DFT results

r²SCAN gives SrSc₂O₄ (space group #62) (at 300 K) a lattice thermal conductivity (a) of 5.4 W/(m K), a lattice thermal conductivity (b) of 11 W/(m K) and a lattice thermal conductivity (c) of 4.9 W/(m K).
r²SCAN predicts that YSF (space group R-3m) (at 300 K) has a lattice thermal conductivity (a) of 6.4 W/(m K), a lattice thermal conductivity (b) of 6.4 W/(m K) and a lattice thermal conductivity (c) of 5.4 W/(m K).
r²SCAN gives CaPdTeO6 (space group P-31c) (at 300 K) a lattice thermal conductivity (a) of 17 W/(m K), a lattice thermal conductivity (b) of 17 W/(m K) and a lattice thermal conductivity (c) of 5.1 W/(m K).
r²SCAN predicts that ZnGa₂SiAs₄ (space group #121) (at 600 K) has a lattice thermal conductivity (a) of 11 W/(m K), a lattice thermal conductivity (b) of 11 W/(m K) and a lattice thermal conductivity (c) of 11 W/(m K).